Formula & Space group & System & Method & Remark & Result \\
\hline
SrFeAl$_{2}$ & Cmcm & - & DFT (PBEsol) & not the ground state & density of states within about 0.2 eV of the Fermi energy 1.063 states/eV per atom; spin polarization near E$_{F}$ -42.23 %; G$_{VRH}$ 30.82 GPa; Hill-averaged Young's modulus 77.05 GPa; largest atomic spin magnetic moment 1.361 μB; ν (Hill average) 0.250 \\
Cu2B2S3Se & P1 & - & PET-OMAD-S (machine-learned potential) & - & mean atomic volume 14.4 Å³/atom \\
ZrTaAg$_{8}$ & C2/m & - & DFT (r2SCAN) & - & bulk modulus K 119 GPa \\
LaAlRu$_{2}$O$_{6}$ & R3 & - & DFT (PBEsol) & - & density of states within about 0.2 eV of the Fermi energy 0.438 states/eV per atom \\
NbWSe$_{5}$ & P2$_{1}$/m & (100)-plane biaxial strain: +2.4% & hybrid DFT (HSE06) & - & calculated E$_{g}$ 0.00 eV \\
PbRhO3 & P63/mmc & - & WC & - & mean atomic volume 13.2 Å³/atom \\
Ba2CuPd3Zn4 & C222 & - & OFR2 & - & density of states within about 0.2 eV of the Fermi energy 0.464 states/eV per atom \\
La$_{2}$AgAuSn$_{4}$ & Amm2 & - & PET-OMat-S (machine-learned potential) & - & lowest optical-branch frequency at the BZ center (negative for an imaginary mode) 20.39 cm^-1 \\